We ran LAK on ZrGeO4 (P21/c) and found that its hole eff. mass (directional harmonic avg.) is 1.944 mₑ.

We ran PBEsol+D3 on GeO₈SiSn₂ (I4̄, No. 82) (remark: doubtful) and found that its hole eff. mass (directional harmonic avg.) is 7.321 mₑ.

When ordered Hf₀.₇₅Zr₀.₂₅O₂ (Pmm2, No. 25) is calculated with GLLB-SC (remark: doubtful), the hole eff. mass (directional harmonic avg.) is 1.188 mₑ.

We ran DFT (PBE) on HfO₈Ti₂Zr (C222, No. 21) (-0.8% uniaxial strain along [001]) (remark: doubtful) and found that its hole eff. mass (directional harmonic avg.) is 2.660 mₑ.

We ran DFT-LDA on GePbSSe (Pm, No. 6) (remark: doubtful: the gap is so narrow that the bands may be inverted) and found that its hole eff. mass (directional harmonic avg.) is 0.325 mₑ.

When B1 SSr (+1% uniaxial strain along [001]) is calculated with r2SCAN meta-GGA, the hole eff. mass (directional harmonic avg.) is 0.567 mₑ, the strain energy per atom is 0.939 meV/atom and the uniaxial normal stress (compression negative) is 1.069 GPa.

We ran rev-vdW-DF2 on Ge2Bi2Te5 (R3m) (+1.5% biaxial strain in the (0001) plane) (remark: doubtful: the gap is so narrow that the bands may be inverted) and found that its hole eff. mass (directional harmonic avg.) is 0.223 mₑ.

When AlB₃N₄ (Imm2, No. 44) (at 4.5 GPa) is calculated with DFT-LDA (remark: doubtful), the hole eff. mass (directional harmonic avg.) is 1.095 mₑ.

When Al₂InN₃ (Cmc2₁, No. 36) (+1% biaxial strain in the (001) plane) is calculated with GLLB-SC, the hole eff. mass (directional harmonic avg.) is 0.736 mₑ.

We ran DFT (PBEsol) on Ag₂As₂HgMgS₆ (P1, No. 1) (+1.5% uniaxial strain along [100]) (remark: doubtful) and found that its hole eff. mass (directional harmonic avg.) is 0.896 mₑ.

We ran DFT (PBEsol) on CdZn4Se5 (I-4m2) and found that its hole eff. mass (directional harmonic avg.) is 0.204 mₑ.

We ran DFT (PBEsol) on O₆Sr₂TiZr (P4/mmm, No. 123) (at 15 GPa) (remark: doubtful) and found that its hole eff. mass (directional harmonic avg.) is 1.246 mₑ.

When 3C-CSi is calculated with RPBE, the hole eff. mass (directional harmonic avg.) is 0.492 mₑ. Experimentally, it has a hole mass of 0.45 m_e (3C).

When ordered Cd₀.₅Zn₀.₅Te (P3m1, No. 156) (-2% uniaxial strain along [11-20]) is calculated with rev-vdW-DF2, the hole eff. mass (directional harmonic avg.) is 0.137 mₑ, the strain energy per atom is 1.675 meV/atom and the uniaxial normal stress (compression negative) is -0.871 GPa.

When ordered Hf₀.₂Zr₀.₈O₂ (R3̄m, No. 166) (at 20 GPa) is calculated with DFT (PBE), the hole eff. mass (directional harmonic avg.) is 0.708 mₑ.

When Al₂BiO₆Sc (R3, No. 146) (+1.6% uniaxial strain along [0001]) is calculated with DFT-LDA, the hole eff. mass (directional harmonic avg.) is 1.774 mₑ.

We ran r2SCAN meta-GGA on rocksalt BrRb (Fm3̄m, No. 225) (at 1 GPa) and found that its hole eff. mass (directional harmonic avg.) is 1.389 mₑ and its melting point is 1070 K. Experimentally, BrRb (cubic, Fm-3m) at ambient pressure has a melting point of 682 °C, or 955 K.

We ran rev-vdW-DF2 on ordered In₀.₅Sc₀.₅N (P3m1, No. 156) (+2% uniaxial strain along [1-100], other dimensions held) (remark: doubtful) and found that its hole eff. mass (directional harmonic avg.) is 0.530 mₑ.

When PbZnS2 (P3m1) is calculated with DFT (PBEsol), the hole eff. mass (directional harmonic avg.) is 0.556 mₑ.

We ran DFT (PBE) on barium monoferrite (BaFe2S4) (I4/m) (+1.6% biaxial strain in the (001) plane) and found that its hole eff. mass (directional harmonic avg.) is 2.092 mₑ, its maximum atom-resolved spin moment is 2.619 Bohr magnetons, its strain energy per atom is 2.047 meV/atom and its mean biaxial stress (tension positive) is 1.043 GPa.

We ran DFT (PBEsol) on GeN₈Si₂Sn₃ (Imm2, No. 44) (-2.4% biaxial strain in the (010) plane) and found that its hole eff. mass (directional harmonic avg.) is 0.796 mₑ, its strain energy per atom is 19.98 meV/atom and its mean biaxial stress (tension positive) is -12.11 GPa.

We ran DFT (PBEsol) on O₉Sr₃Ti₂Zr (P3̄m1, No. 164) (-0.75% biaxial strain in the (11-20) plane) and found that its hole eff. mass (directional harmonic avg.) is 1.193 mₑ, its strain energy per atom is 1.683 meV/atom and its mean biaxial stress (tension positive) is -2.632 GPa.

We ran r2SCAN meta-GGA on Al₂LaLuO₆ (R32, No. 155) (-1.2% biaxial strain in the (0001) plane) (remark: doubtful) and found that its hole eff. mass (directional harmonic avg.) is 1.727 mₑ.

When a sheet of MoSe2 is calculated with DFT (PBE), the hole eff. mass (directional harmonic avg.) is 0.636 mₑ and the average in-plane Young's modulus Y_2D is 103.7 N/m.